First-principles data

Q: What does r²SCAN give for the molybdenum bismuth arsenide MoBiAs (space group C2/m)?
A: The ρ_calc is 9.037 g/cc, the average nearest-neighbor distance is 2.716 Å, the cell parameter a is 12.17 Å, the lattice parameter b is 3.223 Å, the unit cell dimension c is 8.628 Å and the ∠(a, c) of the conventional cell is 124.4 °.

Task: estimate the r²SCAN+rVV10 result for the tin arsenide SnAs (space group C2/m).
Answer: ρ_calc 5.768 g/cc, average nearest-neighbor distance 2.648 Å, cell parameter a 16.49 Å, lattice parameter b 4.073 Å, unit cell dimension c 10.06 Å and ∠(a, c) of the conventional cell 98.22 °

Q: What does r²SCAN give for the tungsten phosphide WP (space group P6₃/mmc) (atoms initially in the NiAs-type arrangement)?
A: The ρ_calc is 12.35 g/cc, the average nearest-neighbor distance is 2.458 Å, the cell parameter a is 3.222 Å, the unit cell dimension c is 6.426 Å and the d_min(W–any atom) is 2.458 Å.
Experiment gives WP (Pnma) a density of 12.365 g/cm³ (X-ray).

Task: estimate the r²SCAN result for intermetallic NiCu (space group Pmma).
Answer: ρ_calc 9.319 g/cc, average nearest-neighbor distance 2.461 Å, cell parameter a 4.084 Å, lattice parameter b 2.466 Å, unit cell dimension c 4.326 Å and mean Ni-site bond distance (CN = 12) 2.487 Å